Calculated properties

Formula	Functional	Result
dissociation step TiBr(a) → Ti(a) + Br(a) on TiAl(110) (γ phase, Al termination)	rev-vdW-DF2	Ti-Br distance in the transition state (breaking bond) 4.16 Å; magnitude of the transition state's imaginary frequency (rigid slab) 19 cm-1; net Bader charge on the adsorbate in the transition state -0.25 e; zero-point correction to the forward barrier -0.01 eV
TiBr₄(a) + Al(a) → TiBr₃(a) + AlBr(a) on Al₃Ti(110) (Al-terminated)	rev-vdW-DF2	Ti-Br distance in the transition state (breaking bond) 4.51 Å; Br-Al distance in the transition state (forming bond) 3.06 Å; magnitude of the transition state's imaginary frequency (rigid slab) 34 cm-1; net Bader charge on the adsorbate in the transition state -1.47 e; zero-point correction to the forward barrier -0.02 eV